Calculated properties

SrIrGa2 in Cmcm
functional: r2SCAN meta-GGA
remark: metallic, and in good metals electrons carry most of the heat
Pugh's ratio B/G: 2.12
speed of sound (longitudinal): 3.66 km s⁻¹
transverse sound velocity: 1.97 km s⁻¹
mean sound velocity v_m: 2.20 km s⁻¹
Debye temperature (Θ_D): 236 K
minimal lattice thermal conductivity (k_min): 0.55 W/(m K)

La5Ir2Ge in I4/mcm
functional: r2SCAN meta-GGA
average net Bader charge per La atom: 1.17 e
average net Bader charge per Ir atom: -1.98 e
average net Bader charge per Ge atom: -1.92 e

Tl3Sc(AsO4)2 in P-3m1
functional: r2SCAN meta-GGA
hole effective mass in the ab plane: 1.5 m0
m_h* along c: 20 m0

MoCr2Rh5 in I4/mmm
functional: r2SCAN meta-GGA
mean imaginary part of the interband dielectric function from 800 to 2500 nm: 76